Q: What does r2SCAN on r2SCAN+rVV10 geometries give for a C atom (in CH3Cd; bonded to 3 H and Cd) of reacted CdMe2 (split into CH3Cd (on Cu) and CH3 (on Cu)) on Cu(111) (clean surface) (at a coverage of 1.14/nm²) (remark: other products may be lower; the hole is probably overscreened in this small cell; a charge-transfer final state, so the main line may lie higher)?
A: The Bader charge of C (with the core hole, counting its charge) is -1.15 e and the adsorbate's gain of Bader electrons with the core hole (which overstates the charge transfer) is 0.74.

Task: estimate the PBEsol ΔSCF on HSE06 geometries result for an O atom (bonded to 1 H at 1.00 Å, 1 Ga at 1.87 Å and 1 In at 2.13 Å; bonded to the added H; 2.5 Å into the amorphous InGa3Zn2O8 from the interface) at a Ga vacancy with added H (charge -2; 3.0 Å into the amorphous InGa3Zn2O8 from the interface) in a stack of amorphous InGa3Zn2O8 capped with amorphous HfO2 (remark: atoms' shifts narrowly missed their lab check; one small model of the interface; includes a wider rearrangement of the stack; an unsure alignment).
Answer: core-level O 1s binding-energy shift (relative to the same atom without the defect) 1.15 eV, initial-state part of the O 1s shift (relative to the same atom without the defect) 0.65 eV and final-state (screening) part of the O 1s shift (relative to the same atom without the defect) 0.50 eV